Simulation summary

transition-state theory on rev-vdW-DF2//r²SCAN+rVV10 run on W(110) (clean surface), reaction AlMe2(OiPr) → AlMe(OiPr)* + Me* (AlMe2(OiPr) = isopropoxodimethylaluminium) at a full inhibitor layer of butanethiol (bound by BuSH → C4H9S* + ½ H2; 6.1 per nm²), cell footprint 1.48 nm², gas pressure set to 10 Pa (remark: not checked against measurements; a higher saddle may lie on the way; from a constrained structure, not a true saddle; the inhibitors move aside, over an unknown barrier; the product can fall back, so it assumes a further step that takes 1 s; with estimated vibrations) finished: log₁₀ of the net reaction rate per surface site (s⁻¹) at 150 °C, side reactions ignored = -50.6, log₁₀ of the net reaction rate per surface site (s⁻¹) at 250 °C, side reactions ignored = -43.9, log₁₀ of the net reaction rate per surface site (s⁻¹) at 350 °C, side reactions ignored = -39.4
optB88-vdW//r²SCAN+rVV10 run on clean (100) surface of TiN, TiBr4 adsorbed on a full inhibitor layer of butanethiol (bound by BuSH → C4H9S* + ½ H2; 5.6 per nm²), less one molecule per cell,, 1.78 nm² supercell (remark: not checked against measurements; the reference layer relaxed to a lower form) finished: adsorption energy for molecular (undissociated) adsorption, negative if favourable = -0.61 eV
r²SCAN+rVV10 run on Pt(111) (clean surface), reaction Ru(tmm)(CO)3 → Ru(tmm)(CO)2* + CO* (Ru(tmm)(CO)3 = tricarbonyl(trimethylenemethane)ruthenium) at a full inhibitor layer of pyridine (bound by pyridine → C5H4N* + ½ H2; 4.2 per nm²), less one molecule per cell,, 1.67 nm² supercell (remark: the inhibitors move aside, over an unknown barrier) finished: Bader charge on the reacting Ru atom in the transition state = 0.79 e, Bader charge on the reacting C atom in the transition state = 0.68 e
transition-state theory on rev-vdW-DF2//r²SCAN+rVV10 run on amorphous HfO2 with 6.7×10¹⁴ OH/cm², reaction [C4H9S]* + GaMe3 → Me* + [C4H9S]GaMe2 (GaMe3 = trimethylgallium) at a full inhibitor layer of butanethiol (bound by BuSH + OH* → C4H9S* + H2O; 3.3 per nm²), less one molecule per cell,, cell footprint 1.19 nm², gas pressure set to 10 Pa (remark: not checked against measurements; no saddle was found; one patch of a glass that a learned potential made; the products lie above the transition state; with estimated vibrations) finished: log₁₀ of the net reaction rate per surface site (s⁻¹) at 150 °C, side reactions ignored = -13.8, log₁₀ of the net reaction rate per surface site (s⁻¹) at 250 °C, side reactions ignored = -10.0, log₁₀ of the net reaction rate per surface site (s⁻¹) at 350 °C, side reactions ignored = -7.5
r²SCAN+rVV10 run on Ru(0001) (clean surface), reaction CoCp2 → C10H9Co* + H* (by C-H scission; CoCp2 = bis(cyclopentadienyl)cobalt) at a full inhibitor layer of butanethiol (bound by BuSH → C4H9S* + ½ H2; 5.7 per nm²), less one molecule per cell,, 1.57 nm² supercell (remark: not checked against measurements; the inhibitors move aside, over an unknown barrier) finished: E_TS − E(separated reactants) = 0.34 eV, activation barrier relative to the adsorbed state = 0.87 eV, ΔE_TS = E_TS(with inhibitor) − E_TS(without inhibitor), best site on each surface = 1.95 eV, energy change of reaction from isolated reactants to adsorbed products = -0.52 eV
transition-state theory on r²SCAN+rVV10 run on β-Si3N4(0001) with Si-H and NH surface densities of 6.0 and 6.0 nm⁻², bis(cyclopentadienyl)ruthenium adsorbed, cell footprint 1.50 nm², gas pressure set to 10 Pa (remark: not checked against measurements) finished: log₁₀ of the equilibrium fractional surface coverage of the undissociated molecule at 250 °C, reactions excluded = -7.5
optB88-vdW//r²SCAN+rVV10 run on amorphous Al2O3 with 7.2×10¹⁴ OH/cm², MoO2Cl2 adsorbed on a full inhibitor layer of butylsilane (bound by SiH3(nBu) + H* → SiC4H11* + H2; 2.7 per nm²), 1.11 nm² supercell (remark: not checked against measurements; one patch of a glass that a learned potential made; the slab has a lower form) finished: adsorption energy for molecular (undissociated) adsorption, negative if favourable = -0.82 eV
transition-state theory on optB88-vdW//r²SCAN+rVV10 run on amorphous SiO2 with 4.1 OH nm⁻² after the reaction O-H* + WCl5 → O-WCl4* + HCl, reaction WCl4* + H2 → WHCl3* + HCl, cell footprint 1.45 nm², gas pressure set to 10 Pa (remark: not checked against measurements; one patch of a glass that a learned potential made; the precursor's own reaction is doubtful; the slab has a lower form) finished: Arrhenius activation energy for desorption of the gaseous product at 250 °C = 0.46 eV, log10 of the desorption rate constant of the gaseous product in s⁻¹ at 250 °C = 10.9
HSE06-D3(BJ)//r²SCAN+rVV10 run on amorphous TiO2 with 4.1 OH per nm², carrying the product of O-H* + Ru(chd)(CO)3 → O-Ru(CO)3(chd·H)*, H2 adsorbed, 1.46 nm² supercell (remark: not checked against measurements; one patch of a glass that a learned potential made) finished: adsorption energy for molecular (undissociated) adsorption, negative if favourable = -0.15 eV
HSE06-D3(BJ)//r²SCAN+rVV10 run on (0001) facet of hexagonal La2O3 bearing 10.0 hydroxyl (OH) groups per square nanometer, reaction MoCl5 → MoCl4* + Cl* at a full inhibitor layer of butanethiol (bound by BuSH + OH* → C4H9S* + H2O; 5.8 per nm²), 1.20 nm² supercell (remark: not checked against measurements; a structure isn't fully relaxed; a surface atom is drawn up, over an unknown barrier; from a constrained structure, not a true saddle; its electronic state is in doubt; the slab has a lower form; the surface has many forms, and lower ones may exist) finished: activation barrier relative to the adsorbed state = 3.57 eV
transition-state theory on optB88-vdW//r²SCAN+rVV10 run on OH-terminated wz-CoO(0001), 5.7 bridge-bonded OH per nm², a model for cobalt's native oxide, reaction Ru(acac)2(CO)2 → RuC12H14O6* (in which the surface's O-H bond parts; Ru(acac)2(CO)2 = bis(acetylacetonato)dicarbonylruthenium), cell footprint 1.40 nm², gas pressure set to 10 Pa (remark: r2SCAN+rVV10 missed its lab check on sticking probabilities; a lower, reacted state exists; this method nearly closes the oxide's gap) finished: Arrhenius activation energy referenced to the adsorbed state at 250 °C = 0.82 eV, log10 k_fwd (k_fwd in s⁻¹, adsorbed reactant) at 250 °C = 4.0, log10 of the backward rate constant (s⁻¹) at 250 °C = 1.9, lg(r_f / s⁻¹) per site, reverse reaction excluded, T = 250 °C = -1.0
RPBE//r²SCAN+rVV10 run on Cu(111) (clean surface), reaction SiMe2Cl2 → C2H5Cl2Si* + H* (by C-H scission; SiMe2Cl2 = dichlorodimethylsilane), 0.88 nm² supercell (remark: not checked against measurements) finished: ΔE_r for forming the adsorbed products from the non-interacting reactants, with the surface annealed = 1.54 eV
transition-state theory on rev-vdW-DF2//r²SCAN+rVV10 run on H/Si0.5Ge0.5(100)-(2×1) (two H per dimer, one on each atom), reaction Ge-H* + SiH3Cl → Ge-SiH3* + HCl, cell footprint 1.22 nm², gas pressure set to 10 Pa (remark: this method missed its lab check on sticking probabilities; one random arrangement of the alloy; with estimated vibrations) finished: log₁₀ of the net reaction rate per surface site (s⁻¹) at 150 °C, side reactions ignored = -14.0, log₁₀ of the net reaction rate per surface site (s⁻¹) at 250 °C, side reactions ignored = -11.0, log₁₀ of the net reaction rate per surface site (s⁻¹) at 350 °C, side reactions ignored = -8.9, log₁₀ of the net reaction rate per surface site (s⁻¹) at 450 °C, side reactions ignored = -7.4
transition-state theory on r²SCAN+rVV10 run on Mo(110) (clean surface), reaction C4H7O* → C3H7* + CO* at a full inhibitor layer of butanoic acid (bound by nPrCOOH → C4H7O* + O* + ½ H2; 3.9 per nm²), 1.54 nm² supercell (remark: this method missed its lab check on layers' densities and losses; the products may lie far above their lowest places; with estimated vibrations) finished: log10 of the backward rate constant (s⁻¹) at 250 °C = 12.2